Simulation summary

| formula | space group | case | theory | remark | result | experiment |
|---|---|---|---|---|---|---|
| La2NiO4 (lanthanum nickel oxide) | I4/mmm | +1.5% strain applied along the [001] axis | r2SCAN | not the ground state | density of states within about 0.2 eV of the Fermi energy 0.053 states/eV per atom; degree of spin polarisation around E_F 10.88 %; highest spin magnetic moment among all atomic sites 1.654 Bohr magnetons; total energy per atom referenced to zero strain 1.973 meV per atom; tension-positive uniaxial stress 3.148 GPa | unstrained La2NiO4 (phase not stated): ordered moment 1.68 μB (for Ni, neutron diffraction) |
| ordered In0.5Ga0.5As0.25Sb0.75 | R-3m | -0.75% strain applied along the [0001] axis | HSE06 | - | calculated band gap 0.00 eV | - |
| BaPbTi2O6 (barium lead titanium oxide) | Amm2 | pressure: 20 GPa | PBEsol | - | lattice parameter along the a axis 7.657 Å; b lattice parameter 5.421 Å; unit cell dimension c 5.421 Å; crystallographic density D_x 7.916 g/cm^3; average nearest-neighbor distance 2.069 Å; minimum distance from Ti to its nearest neighbors 1.895 Å | - |
| Ti2InN (titanium indium nitride) | R-3m | - | r2SCAN | - | C13 107.2 GPa; C33 258.9 GPa; C44 79.16 GPa; ν_H 0.260; polycrystalline longitudinal sound velocity 6.276 km/s; polycrystalline transverse sound velocity 3.576 km/s | - |